Calculated properties

Pb3La5Se in #193, neutral Xe in an interstitial position, 36-site supercell by HSE06 → D(E) averaged from about 0.4 eV below to about 0.4 eV above E_F 0.550 states/eV per atom
Al6Fe in #63, Hf incorporated on the Al sublattice (site 2 of 3), 1-in-24 replacement by vdW-DF3-opt1 → D(E) averaged from about 0.4 eV below to about 0.4 eV above E_F 0.364 states/eV per atom